Computed values

| crystal | space group | functional | formation energy per atom [eV/atom] |
|---|---|---|---|
| Ag2Au2Ga3 | C2/m, monoclinic | r2SCAN meta-GGA | -0.08 |
| Ba3SrCa4 | Pmn21 | r2SCAN meta-GGA | -0.01 |
| Ga4Ti11Zn9 | Cmmm, orthorhombic | r2SCAN meta-GGA | -0.32 |
| Co3Sc3Zn8 | Immm, orthorhombic | r2SCAN meta-GGA | -0.25 |